DFT results

Calculations on BaRa2I6 (I4/mmm, No. 139) with r²SCAN+rVV10 yield a magnetization M of 0.0 μ_B/atom.
With DFT (PBE), we obtain for InS (C2/m, No. 12) a heat of formation of -0.5 eV per atom. Experimentally, InS (Pnnm) has a formation enthalpy of -138.1 kJ/mol, or -0.7157 eV/atom (298.15 K).
Calculations on TbMg6 (R-3m) with DFT (PBE) yield a V/N of 24 Å³/atom.
Calculations on SrCaC2O6 (R-3, No. 148) with an optimally tuned hybrid (PBE-based) yield a tuned fraction of short-range exact exchange of 44.0 % and a spread Ω of the Wannier function used in the optimal tuning of 2.79 Å².